Simulation summary

With DFT (r2SCAN), we obtain for Pd9TcCAs (space group Pmm2, #25) a magnetic moment per atom of 0.00 Bohr magnetons per atom. Calculations on Tl2SrXeS2 (space group R-3m) with rev-vdW-DF2 yield a volume per atom of 35.5 Å³ per atom. With DFT (r2SCAN), we obtain for the strontium copper antimonide SrCuSb (space group P63/mmc, #194) a computed energy band gap of 0.07 eV. With DFT-PBE, we obtain for H3CO–Si(NH)–O–Si(O)–OCH3 dimers a destabilization energy from strain and crowding of 1.32 eV per dimer and an ionization energy (IE) of 3.79 eV.